Calculated properties

* elementary step CH₃CH₂I* → CH₂CH₂I* + H* over Ru(0001) in the presence of 1.3 adsorbed PhEt molecules per nm², 1.59 nm² cell, PhEt: ethylbenzene: harmonic transition-state theory on rev-vdW-DF2 (remark: this method missed its lab check on clean surfaces' barriers; any barrier to entering the layer is left out; may be too fast, as any rise to the separated fragments isn't counted; a reactant or product has no intact minimum; further bonds break past the saddle) log10 of the reactive uptake coefficient at 300 °C, excluding site blocking by the layer 0.0
* dissociation step N2H4(ad) → 2 NH2(ad) on Mo(321) initially covered with 1.8 × 10¹⁴ acac per cm², 1.67 nm² cell, acac: acetylacetonate: harmonic transition-state theory on rev-vdW-DF2 (remark: this method missed its lab check on clean surfaces' barriers; the layer has a lower arrangement that the search missed; any barrier to entering the layer is left out) log10 of the reactive uptake coefficient at 300 °C, excluding site blocking by the layer 0.0
* reaction Ir(EtCp)(chd)* → Ir(EtCp)* + chd* on Ir(211) precovered with 7.7 CO per nm², 1.82 nm² cell, chd: 1,3-cyclohexadiene: harmonic transition-state theory on RPBE//rev-vdW-DF2 (remark: the barrier may be far too high, as the path may not begin at the reactant's lowest pose; the saddle has no imaginary mode on a rigid slab; may be too fast, as any rise to the separated fragments isn't counted) log10 of the reactive uptake coefficient at 300 °C, excluding site blocking by the layer -38.7
* acac ligand detachment from Rh(acac)3* to give Rh(acac)2* + acac* on Rh(111) with Al preadsorbed at 11.4 × 10¹⁴ atoms/cm², 1.57 nm² cell, acac: acetylacetonate: harmonic transition-state theory on optB88-vdW//rev-vdW-DF2 (remark: the same calculation in rev-vdW-DF2 missed its lab check on clean surfaces' barriers; the layer has a lower arrangement that the search missed; the barrier may be far too high, as the path may not begin at the reactant's lowest pose; the search may have missed a lower arrangement of the layer; the path may rise further; only an estimate, as no saddle converged; may be too fast, as any rise to the separated fragments isn't counted; further bonds break past the saddle) log10 of the fraction of gas-phase collisions with the surface that lead to reaction at 300 °C -1.2